strontium tin sulfide (Sr$_2$SnS$_3$) in C2/c by SevenNet-l3i5 (machine-learned potential) -> V/N 27 Å³/atom
Y-Ir-Ag-In compound Y$_3$Ir$_2$AgIn$_3$ in P31m, palladium on the iridium site, 1 of 6 replaced by r²SCAN+rVV10 (remark: doubtful: it includes the strain energy of another functional's geometry) -> substitution energy E$_{sub}$ -0.5 eV
B1 Cr1 O4 in I$\bar{4}$ by WC (remark: doubtful: it includes the strain energy of another functional's geometry) -> formation energy from the elements -2.0 eV per atom
Ta-Rh-Al compound TaRh$_2$Al, (110) film, approximately 10 Å thick by N12 -> density of states N(E) averaged over approximately E$_F$ ± 0.2 eV 0.684 states/eV per atom
Mo-Al compound MoAl$_5$ in P6$_3$22 by DFT-LDA -> density of states N(E) averaged over approximately E$_F$ ± 0.4 eV 0.207 states/eV per atom
Sc-Rh-Ga compound Sc$_3$RhGa$_2$ in P4/mmm by r2SCAN meta-GGA -> density of states N(E) averaged over approximately E$_F$ ± 0.4 eV 0.453 states/eV per atom
cadmium zinc selenide (Cd$_5$ZnSe$_6$) in P3m1, neutral selenium vacancy defect (site 6 of 6), 36-site supercell by DSH -> calculated widest DOS gap near the Fermi level E$_F$ 1.551 eV, calculated energy separation between the highest filled and lowest empty states 1.551 eV
manganese titanium sulfide (Mn$_2$TiS$_4$) in C2/m, (010) slab, film thickness 6.6 Å by HSE06 hybrid DFT (remark: doubtful: the result may owe much to the strain of another method's geometry) -> magnetic moment per atom 1.4 μB/atom
Ca9Sn3O2 in P-3m1, Ga substituting for Sn (site 2 of 2), 1 in 6 by r²SCAN+rVV10 -> substitution energy E$_{sub}$ 1.6 eV
Ba4Se2IBr in P2/m, neutral I vacancy, 32-atom cell by r2SCAN meta-GGA -> density of states N(E) averaged over approximately E$_F$ ± 0.4 eV 0.469 states/eV per atom
Pd-Ag-Ga compound Pd$_2$AgGa in P4/mmm, (110) slab, film thickness 4.1 Å by HSE12s -> calculated VBM–CBM gap 0.0 eV
Ag1 Ga1 Hg2 S1 Se3 in Cm by PET-OMat-S (machine-learned potential) -> V/N 27 Å³/atom
ordered InSe$_{0.75}$S$_{0.25}$ in Pmm2, neutral sulfur-on-selenium antisite defect (site 3 of 3), 32-site supercell by HSEsol -> calculated widest DOS gap near the Fermi level E$_F$ 1.168 eV, calculated energy separation between the highest filled and lowest empty states 1.168 eV
Ge2 I6 Sr1, neutral germanium-on-iodine antisite defect (next to 1 Ge and 2 Sr) in a sheet, 27-site supercell by HSE12s -> calculated energy separation between the highest filled and lowest empty states 1.357 eV, total spin moment per cell 3 Bohr magnetons, maximum site-projected spin moment 0.883 Bohr magnetons
Cl5 Cs2 Mo1 O1 in I4mm by HSE06 hybrid DFT -> a 7.396 angstrom, c-axis length 10.46 angstrom, volumetric mass density 3.220 g/cm^3, average nearest-neighbor distance ⟨d$_{NN}$⟩ 2.541 angstrom, minimum atomic pair distance r$_{min}$ 1.662 angstrom
Nb-Ta-Ti compound Nb$_6$Ta$_5$Ti in Immm by MACE-MPA-0 (machine-learned potential) -> V/N 18 Å³/atom
ordered Sn$_{0.6}$Ge$_{0.2}$Si$_{0.2}$ in Cm, neutral tin vacancy defect (site 3 of 6), pure-element reservoirs, 30-atom supercell by DFT-LDA (remark: doubtful: it includes the strain energy of another functional's geometry) -> defect formation energy 2.5 eV
As4 In6 N1 P1 in Pm, neutral copper in an interstitial position, pure-element reservoirs, 24-atom supercell by GGA-PBEsol -> defect formation energy 0.9 eV
ordered Sn$_{0.25}$Si$_{0.75}$ in P3m1, germanium on the silicon site (site 3 of 9), 1 of 27 replaced by r2SCAN meta-GGA -> a 4.031 angstrom, c-axis length 20.10 angstrom, average nearest-neighbor distance at the 4-coordinate dopant site 2.521 angstrom, volumetric strain based on volume per atom 0.282 %
HfAuAg in P4/nmm, (100) surface, 10.3 Å film by GGA-PBEsol (remark: doubtful) -> density of states N(E) averaged over approximately E$_F$ ± 0.2 eV 0.518 states/eV per atom
Ag-Cu-Zn compound AgCu$_2$Zn$_3$ in P4/mmm, (110) slab, film thickness 8.0 Å by N12 (remark: doubtful: it includes the strain energy of another functional's geometry) -> γ$_{surf}$ 1.3 J/m^2
Zr-Cu-Al compound ZrCu$_4$Al$_8$ in Immm, neutral aluminum vacancy defect (site 3 of 4), pure-element reservoirs, 26-atom supercell by HSE06 hybrid DFT (remark: doubtful: it includes the strain energy of another functional's geometry) -> defect formation energy 0.0 eV
Pd2In in Pnma, Ni substituting for Pd (site 1 of 2), 1 in 16 by GGA-PBEsol -> substitution energy E$_{sub}$ 0.8 eV
molybdenum mononitride in P6$_3$/mmc by r2SCAN meta-GGA -> density of states N(E) averaged over approximately E$_F$ ± 0.4 eV 0.400 states/eV per atom